Computed values

| formula | symmetry | method | second-order elastic constant C44 [GPa] | ν_VRH | isotropic aggregate VP [km/s] | polycrystalline transverse sound velocity [km/s] | θD from elastic constants [K] |
|---|---|---|---|---|---|---|---|
| Bi₃InTe₄ | I4/mmm | SevenNet-l3i5 (machine-learned potential) | 4.57 | 0.380 | 2.693 | 1.184 | 122.6 |